Computed values

Compound & System & Functional & Remark & Result \\
\hline
neutral V atom interacting with a neutral Hg atom in vacuum & lowest-lying state found, taken as positive with the positive pole at Hg & scalar-relativistic r2SCAN & - & dipole moment (0.7 Å apart) -2.96 D; dipole moment (0.8 Å apart) -2.57 D; dipole moment (0.9 Å apart) -2.58 D; dipole moment (1 Å apart) -2.88 D; dipole moment (1.1 Å apart) -3.35 D; dipole moment (1.2 Å apart) -0.65 D \\
neutral Ca atom interacting with a neutral Ba atom in vacuum & lowest-lying state found, taken as positive with the positive pole at Ba & scalar-relativistic r2SCAN & - & dipole moment (0.25 Å apart) -0.08 D; dipole moment (0.3 Å apart) 2.13 D; dipole moment (0.35 Å apart) -0.55 D; dipole moment (0.4 Å apart) -1.72 D; dipole moment (0.45 Å apart) -1.55 D; dipole moment (0.5 Å apart) -0.08 D \\
gaseous Mo(NtBu)2(NMe2) & name: bis(tert-butylimido)(dimethylamido)molybdenum & ωB97M-V without VV10//ωB97X-D3(BJ) & - & dipole moment 0.95 D \\
gaseous CuCl(NCMe) & NCMe: acetonitrile & PBE0-D3(BJ) & - & dipole moment 10.96 D; HOMO energy -6.71 eV; calculated HOMO-LUMO gap 5.76 eV; zero-point energy 127.1 kJ/mol; standard entropy at 298 K 334 J/(mol K); harmonic wavenumber of the strongest infrared band 1456 cm-1 \\
gaseous ScHCl2 & - & PBE0-D3(BJ) & - & dipole moment 0.28 D; HOMO energy -8.31 eV; calculated HOMO-LUMO gap 5.36 eV; zero-point energy 19.1 kJ/mol; standard entropy at 298 K 310 J/(mol K); harmonic wavenumber of the strongest infrared band 1628 cm-1 \\
gaseous [GeI2]2 & - & PBE0-D3(BJ) & - & dipole moment 1.59 D; HOMO energy -7.06 eV; calculated HOMO-LUMO gap 4.43 eV; zero-point energy 8.4 kJ/mol; standard entropy at 298 K 487 J/(mol K); harmonic wavenumber of the strongest infrared band 224 cm-1 \\
gaseous SnOI & name: iodooxotin & ωB97M-V without VV10//ωB97X-D3(BJ) & - & dipole moment 2.99 D \\
neutral He atom interacting with a neutral Se atom in vacuum & lowest-lying state found, taken as positive with the positive pole at Se & scalar-relativistic r2SCAN & - & dipole moment (1.3 Å apart) -1.16 D; dipole moment (1.4 Å apart) -1.08 D; dipole moment (1.5 Å apart) -0.99 D; dipole moment (1.6 Å apart) -0.89 D; dipole moment (1.8 Å apart) -0.96 D; dipole moment (2 Å apart) -0.66 D \\
neutral O atom interacting with a neutral Ag atom in vacuum & lowest-lying state found, taken as positive with the positive pole at Ag & scalar-relativistic r2SCAN & - & dipole moment (0.2 Å apart) -0.19 D; dipole moment (0.25 Å apart) 2.64 D; dipole moment (0.3 Å apart) 2.49 D; dipole moment (0.35 Å apart) 2.25 D; dipole moment (0.4 Å apart) 1.75 D; dipole moment (0.45 Å apart) -2.39 D \\
neutral Cu atom interacting with a neutral Cs atom in vacuum & lowest-lying state found, taken as positive with the positive pole at Cs & scalar-relativistic r2SCAN & - & dipole moment (0.3 Å apart) -1.50 D; dipole moment (0.35 Å apart) -0.85 D; dipole moment (0.45 Å apart) -0.18 D; dipole moment (0.5 Å apart) -0.36 D; dipole moment (0.6 Å apart) -2.57 D; dipole moment (0.7 Å apart) 1.47 D \\
gaseous Hf(NMe2)3(NSi2H6) & NSi2H6: disilylamido & PBE0-D3(BJ) & - & dipole moment 2.32 D; HOMO energy -6.22 eV; calculated HOMO-LUMO gap 5.87 eV; zero-point energy 788.7 kJ/mol; standard entropy at 298 K 664 J/(mol K); harmonic wavenumber of the strongest infrared band 988 cm-1 \\
gaseous VPh4 & - & PBE0-D3(BJ) & - & dipole moment 0.00 D; HOMO energy -6.46 eV; calculated HOMO-LUMO gap 3.72 eV; zero-point energy 946.8 kJ/mol; standard entropy at 298 K 671 J/(mol K); harmonic wavenumber of the strongest infrared band 1102 cm-1 \\
gaseous Al(CH3)3 & - & PBE0-D3(BJ) & - & dipole moment 0.00 D; HOMO energy -7.54 eV; calculated HOMO-LUMO gap 7.11 eV; zero-point energy 277.1 kJ/mol; standard entropy at 298 K 362 J/(mol K) \\
gaseous Fe(CO)4(SMe2) & - & PBE0-D3(BJ) & - & dipole moment 4.90 D; HOMO energy -6.46 eV; calculated HOMO-LUMO gap 5.31 eV; zero-point energy 296.2 kJ/mol; standard entropy at 298 K 502 J/(mol K); harmonic wavenumber of the strongest infrared band 2062 cm-1 \\
gaseous ReO3(OH) & - & PBE0-D3(BJ) & - & dipole moment 3.23 D; HOMO energy -9.75 eV; calculated HOMO-LUMO gap 6.86 eV; zero-point energy 61.0 kJ/mol; standard entropy at 298 K 331 J/(mol K); harmonic wavenumber of the strongest infrared band 1030 cm-1 \\
gaseous Ta((CH3)3CNH)(N(CH3)2)3(OH) & - & ωB97X-D3(BJ) & - & dipole moment 1.81 D \\
gaseous Ga(tBu)3 & from the crystal with space group P21/c, 8 formula units per primitive cell, hypothetical packing copied from the Al analogue, an ordered model of a disordered crystal & rev-vdW-DF2 & - & dipole moment 0.08 D; mean Ga-C bond length 2.037 Å \\
gaseous Si(CH3)3(N(CH3)2) & - & ωB97X-D3(BJ) & - & dipole moment 0.31 D \\
neutral Ar atom interacting with a neutral As atom in vacuum & lowest-lying state found, taken as positive with the positive pole at As & scalar-relativistic r2SCAN & - & dipole moment (1.8 Å apart) -3.44 D; dipole moment (2 Å apart) -2.97 D; dipole moment (2.2 Å apart) -2.47 D; dipole moment (2.4 Å apart) -1.68 D; dipole moment (2.6 Å apart) -1.18 D; dipole moment (2.8 Å apart) -0.80 D \\
gaseous ZrF(OH)3 & - & PBE0-D3(BJ) & - & dipole moment 3.18 D; HOMO energy -9.07 eV; calculated HOMO-LUMO gap 8.53 eV; zero-point energy 101.0 kJ/mol; standard entropy at 298 K 386 J/(mol K); harmonic wavenumber of the strongest infrared band 4015 cm-1 \\
neutral Al atom interacting with a neutral Pb atom in vacuum & lowest-lying state found, taken as positive with the positive pole at Pb & scalar-relativistic r2SCAN & - & dipole moment (2 Å apart) -0.66 D; dipole moment (2.2 Å apart) 0.05 D; dipole moment (2.4 Å apart) -0.10 D \\
gaseous Ni(C6H9O2)2 (C6H9O2 has SMILES CC(=O)C(C)=C(C)[O-]) & from the crystal with space group P-1, 1 formula unit per primitive cell & rev-vdW-DF2 & a free molecule has an imaginary mode & dipole moment 0.00 D; mean Ni-O bond length 1.830 Å \\
an isolated pair of neutral Ar and Pt atoms & lowest electronic state found, positive if the Pt end is positive & scalar-relativistic r2SCAN & - & dipole moment (1.3 Å apart) 1.37 D; dipole moment (1.4 Å apart) 1.07 D; dipole moment (1.5 Å apart) 0.72 D; dipole moment (1.6 Å apart) 0.36 D; dipole moment (1.8 Å apart) -0.25 D; dipole moment (2 Å apart) -0.66 D \\
gaseous Ga(NH2)2 & name: diamidogallium & ωB97M-V without VV10//ωB97X-D3(BJ) & - & dipole moment 0.02 D \\